* O in Al38Ga9In1N48: VASP (PBEsol, Makov-Payne) (+/−) depth -0.438 eV, optical ionisation energy 0.213 eV
* Al48N48 doped with selenium and strained to +1.25%: HSE (32% exact exchange) with Kumagai-Oba charge correction (+/−) depth 0.333 eV, optical ionisation energy 1.25 eV
* Al26Ga20B2N48 doped with tin and strained to −1%: VASP (PBEsol, Makov-Payne) (+/−) depth -0.289 eV, correlation energy U 0.677 eV
* S-doped Al43Ga5N48: VASP (PBEsol, Makov-Payne) (+/−) depth -0.233 eV, optical ionisation energy 0.876 eV
* Al24Ga22In2N48 doped with carbon and strained to +2%: VASP (PBEsol, Makov-Payne) (+/−) depth -0.245 eV, correlation energy U 0.569 eV, optical ionisation energy 0.706 eV
* Al22Ga26N48 doped with carbon and strained to +1%: HSE (32% exact exchange) with Kumagai-Oba charge correction (+/−) depth 0.584 eV, correlation energy U 0.548 eV, optical ionisation energy 1.88 eV
* Si in Al36Ga10B2N48 at −1% strain: VASP (PBEsol, Makov-Payne) (+/−) depth -0.352 eV, optical ionisation energy 0.866 eV
* O-doped Al38Ga10N48: VASP (PBEsol, Makov-Payne) (+/−) depth -0.436 eV, optical ionisation energy 1.99 eV
* Al22Ga24In2N48 doped with carbon and strained to +2%: HSE (32% exact exchange) with Kumagai-Oba charge correction (+/−) depth 0.458 eV, correlation energy U 0.852 eV, optical ionisation energy 1.70 eV
* Al10Ga36In2N48 doped with oxygen and strained to +1.5%: VASP (PBEsol, Makov-Payne) (+/−) depth -0.918 eV, optical ionisation energy 0.160 eV
* Se-doped Al24Ga24N48: VASP (PBEsol, Makov-Payne) (+/−) depth -0.668 eV, optical ionisation energy -0.0778 eV
* Al39Ga9N48 doped with tin and strained to +1%: VASP (PBEsol, Makov-Payne) (+/−) depth 0.193 eV, correlation energy U -0.107 eV, optical ionisation energy 1.35 eV
* Al30Ga16B2N48 doped with tin and strained to +1%: HSE (32% exact exchange) with Kumagai-Oba charge correction (+/−) depth 0.207 eV, correlation energy U -0.0274 eV
* C-doped Al40Ga4In4N48: VASP (PBEsol, Makov-Payne) (+/−) depth 0.610 eV, correlation energy U 0.665 eV
* S-doped Al40Ga8N48: VASP (PBEsol, Makov-Payne) (+/−) depth -0.374 eV, correlation energy U 0.854 eV
* Al16Ga30B2N48 doped with carbon and strained to −1.5%: our DFT code (r2SCAN, Freysoldt) (+/−) depth 0.0506 eV, correlation energy U -0.0152 eV
* Al36Ga12N48 doped with germanium and strained to −2%: VASP (PBEsol, Makov-Payne) (+/−) depth 0.0211 eV, correlation energy U 0.0583 eV, optical ionisation energy 1.69 eV